First-principles data

| compound | symmetry | case | theory | remark | ρ × λ parallel to the c axis [10⁻¹⁶ Ω m²] |
|---|---|---|---|---|---|
| trigonal Pt2Al3 | P-3m1, trigonal | - | DFT-PBE | - | 27.70 |
| BaPtGe | P-6m2 | on the lattice of BaPtSb | DFT-PBEsol | - | 19.48 |
| PtCu2Al3 | P4/mmm | - | DFT-PBEsol | - | 20.20 |
| C16 Al2Cu | - | 6 GPa | DFT-PBEsol | - | 6.695 |
| trigonal VTaTiC3 | P3m1, trigonal | - | DFT-PBEsol | - | 12.84 |
| NbTiN2 | R3m | - | DFT-PBEsol | - | 11.34 |
| TiTa2CN2 | P-6m2 | - | DFT-PBEsol | - | 15.15 |
| rhombohedral Pd3In2 | R-3m, rhombohedral | at the lattice parameters of Li3In2 | DFT-PBE | - | 10.32 |
| rhombohedral VW2N3 | R32, rhombohedral | - | DFT-PBE | - | 6.111 |
| tetragonal YRh2Si2 | I4/mmm, tetragonal | - | DFT-PBEsol | - | 10.96 |
| hexagonal TaC (tantalum monocarbide) | P-62m, hexagonal | - | DFT-PBE | - | 11.69 |
| Be | P63/mmc | at 4 GPa | DFT-PBEsol | - | 24.96 |
| collapsed tetragonal Ca122 | I4/mmm, tetragonal | - | DFT-PBEsol | - | 13.54 |
| trigonal VNb2CN2 | P3m1, trigonal | - | DFT-PBEsol | - | 31.23 |
| tetragonal YNi2Ge2 | I4/mmm, tetragonal | - | DFT-PBEsol | - | 9.254 |
| PtCoAl | P3m1 | - | DFT-PBE | doubtful | 22.44 |
| tetragonal GaBi (gallium bismuthide) | P4/nmm, tetragonal | at the lattice parameters of InBi | DFT-PBEsol | - | 33.04 |
| tetragonal YNi2B2C (yttrium nickel borocarbide) | I4/mmm, tetragonal | 3 GPa | DFT-PBE | - | 12.56 |
| tetragonal CaPd2Ge2 | I4/mmm, tetragonal | - | DFT-PBEsol | - | 11.62 |